When rhombohedral YInSe2 (R-3m) is calculated with HSE06 hybrid DFT, the cell volume per atom is 29 Å³ per atom. When tetragonal CaLa2GeN (P4/mmm) is calculated with HSE06 hybrid DFT, the softest optical mode frequency at q = 0 (negative if unstable) is 76.08 cm⁻¹. When L12 TiPd3 is calculated with r2SCAN+rVV10 (remark: doubtful: the average over energy may be far from the value at the Fermi level itself, and can even change the other way), the N(E) within ~0.2 eV of E_F is 0.482 states/eV per atom. We ran r2SCAN meta-GGA on cubic VInF3 (Pm-3m) (-3% biaxial (111) strain at constant perpendicular cell length) and found that its computed E_gap is 0.8 eV. We ran r2SCAN meta-GGA on trigonal Cd2HgZn3S6 (P3m1) and found that its electron effective mass is 0.16 m_0. When hexagonal BaAuAs (P-6m2) is calculated with DFT (PBEsol), the N(E) within ~0.2 eV of E_F is 0.240 states/eV per atom, the average electron speed at the Fermi level is 2.630 10⁵ m/s, the modulus of rigidity (Hill average) is 32.25 GPa, the Hill-averaged Young's modulus is 81.98 GPa, the C11 is 127.3 GPa and the C12 is 54.39 GPa. When tetragonal Ti3Nb3W2Al4 (I4/mmm) is calculated with HSE12s, the computed E_gap is 0.0 eV. When orthorhombic ordered Nb0.5Ta1.5Si (Fmm2) is calculated with BEEF-vdW, the cell volume per atom is 16 Å³ per atom. When monoclinic ScAgSSe (Cm) is calculated with PBE0, the computed E_g (direct) is 3.150 eV. We ran DFT (PBEsol) on hexagonal La2Cu2GeSn (P-6m2) and found that its ΔE_f is -0.6 eV atom⁻¹. We ran DFT (PBEsol) on trigonal PbSi4C5 (P3m1) (remark: without LO-TO splitting) and found that its highest optical phonon frequency at Γ is 916 cm⁻¹. We ran AM05 on tetragonal Sr2ScO3Cl (P4/nmm) and found that its computed E_gap is 4.0 eV. We ran r2SCAN meta-GGA on Sr3LaFe4C4 (I4mm) and found that its softest optical mode frequency at q = 0 (negative if unstable) is 65.03 cm⁻¹. When rhombohedral ordered Si0.1Ge0.9 (R3m) is calculated with DFT (PBEsol), the cell volume per atom is 23 Å³ per atom. When monoclinic AlBN2 (Cm) (biaxially strained by +0.75% in the (001) plane) is calculated with rev-vdW-DF2, the energy relative to the unstrained structure is 1.542 meV per atom and the average of the two in-plane principal stresses (tension taken as positive) is 3.788 GPa. When monoclinic Mg2VO3 (C2/m) is calculated with MS1, the ΔE_f is -2.6 eV atom⁻¹. When trigonal MgZn5Se2Te4 (P3m1) is calculated with r2SCAN meta-GGA (remark: without LO-TO splitting), the highest optical phonon frequency at Γ is 278 cm⁻¹. We ran DFT-LDA on orthorhombic RbAg2F3 (Immm) and found that its softest optical mode frequency at q = 0 (negative if unstable) is 19.28 cm⁻¹. When VMoGe4 (Cmmm) is calculated with r2SCAN meta-GGA, the cell volume per atom is 15 Å³ per atom. We ran HSE06 hybrid DFT on cubic NbPtCu4 (F-43m) (biaxially strained by -1.6% in the (110) plane) and found that its N(E) within ~0.2 eV of E_F is 0.425 states/eV per atom, its energy relative to the unstrained structure is 7.102 meV per atom and its average of the two in-plane principal stresses (tension taken as positive) is -5.623 GPa. When cubic NaBaSrO6I (F-43m) is calculated with HSE06 hybrid DFT, the electron effective mass is 0.47 m_0. We ran DFT (PBEsol) on Na2SrBiF (P4/mmm) and found that its ΔE_f is -1.5 eV atom⁻¹. When Hf2Zr2O (P-3m1) is calculated with rMS-RPBEl, the cell volume per atom is 19 Å³ per atom. When trigonal Mg2Zn4S3Te3 (P3m1) (cell parameters taken from Cd2Zn4S3Te3) is calculated with r2SCAN meta-GGA, the mean nearest-neighbour (NN) spacing is 2.493 Å and the average Mg-site bond length (4 nearest neighbors) is 2.623 Å.